* CdCl2 stacked on SnSe2 in parallel orientation, AbC CaB registry, bottom-up stacking notation, uppercase anions, strained into a commensurate 1×1 cell: r2SCAN+rVV10 (remark: not checked against measurements) E − E(AbC AbC) 61.61 meV per unit cell, perpendicular distance between facing atomic planes of neighbouring layers 3.785 angstrom, potential step (top vacuum minus bottom vacuum) 33.2 mV
* a bilayer of ZrSSe (S-Zr-Se from the bottom) on ZrS2 in AbC CaB stacking, sites lettered from the bottom, anions in capitals, strained to a common lattice: rev-vdW-DF2 (remark: not checked against measurements; sensitive to the choice of valence shells) E − E(AbC AbC) 75.65 meV per unit cell, perpendicular distance between facing atomic planes of neighbouring layers 3.445 angstrom
* PtSSe (S/Pt/Se, bottom to top) atop monolayer PtSe2, AbC CaB stacking, bottom-up stacking notation, uppercase anions, strained into a commensurate 1×1 cell: r2SCAN+rVV10 (remark: not checked against measurements) E − E(AbC AbC) 118.07 meV per unit cell, perpendicular distance between facing atomic planes of neighbouring layers 3.726 angstrom, potential step (top vacuum minus bottom vacuum) 633.7 mV
* monolayer HfSSe on monolayer SnS2, Se-Hf-S from the bottom, in AbC BcA stacking, bottom-up stacking notation, uppercase anions, strained into a commensurate 1×1 cell: HSE06-D3(BJ) on r2SCAN+rVV10 geometries (remark: not checked against measurements; sensitive to the layer spacing, which this method didn't relax) E − E(AbC AbC) 20.58 meV per unit cell
* a parallel bilayer of CdI2-type ZnBr2 on SnS2 in AbC CaB stacking, sites lettered from the bottom, anions in capitals, strained to a common lattice: rev-vdW-DF2 (remark: not checked against measurements; sensitive to the choice of valence shells) E − E(AbC AbC) 63.30 meV per unit cell, perpendicular distance between facing atomic planes of neighbouring layers 3.745 angstrom
* ZrSSe monolayer (S-Zr-Se from the bottom) on SnS2, the upper layer displaced by 5/12 of the long diagonal of the cell relative to AbC CaB stacking, in-plane positions lettered from the bottom up, anions as capitals, layers strained to match, AbC AbC corresponds to 1/3: r2SCAN+rVV10 (remark: not checked against measurements) E − E(AbC AbC) 10.56 meV per unit cell, perpendicular distance between facing atomic planes of neighbouring layers 3.080 angstrom, potential step (top vacuum minus bottom vacuum) -32.9 mV